r2SCAN meta-GGA predicts that CsK$_2$Cr$_3$Te$_6$ [C2/m] (spin polarization neglected) has an energy relative to the FM-initialized state of 2259 meV per Cr atom. r²SCAN-L gives CrPt$_5$P [P4/mmm] (AFM, alternating (110) planes) (remark: doubtful: it includes the strain energy of another functional's geometry) an energy relative to the FM-initialized state of 57.20 meV per Cr atom.